First-principles data

[rev-vdW-DF2] Co(CH₂CHCH₂)(CO)₂/CoSi₂(111) (Si-terminated) (remark: some starts fell apart, so it may be short-lived): nearest surface Si distance from adsorbate Co = 2.21 Å, shortest Co-Co bond length at the adsorbate/surface interface = 2.61 Å, nearest surface Si distance from adsorbate C = 1.93 Å, nearest surface Co distance from adsorbate C = 1.86 Å, nearest surface Si distance from adsorbate O = 1.88 Å, r_max(Co–C), adsorbate-internal bonds = 2.19 Å